Calculated properties

Formula	System	Method	Remark	Result
silanol-terminated alpha-cristobalite SiO2 (101) surface, 4.9 OH nm⁻², all single silanols	etch step (*NH)2(*O)SiF + HCl(g) → (*NH)(*O)SiClF···*NH2 (HCl adding across the Si-N back bond; NH in place of two of the site's O neighbours), 1.63 nm² cell	RPBE//r2SCAN+rVV10	r2SCAN+rVV10 missed its lab check on barriers; the saddle covers only part of the step	activation barrier (from the adsorbed state) 0.73 eV; transition-state energy (relative to the separated reactants) 0.71 eV; reverse barrier 0.20 eV
Si(100)-(2×1), with one H on each dimer atom	etch step (*Si)2SiF2 + H2O(g) → (*Si)SiF2(OH) + *SiH (H2O breaking the Si-Si back bond; once the site has reacted with 1 HF), 1.18 nm² cell	r2SCAN+rVV10	this method missed its lab check on barriers	activation barrier (from the adsorbed state) 1.24 eV; transition-state energy (relative to the separated reactants) 0.98 eV; reverse barrier 1.85 eV; overall barrier (largest rise from any state to a later one) 1.24 eV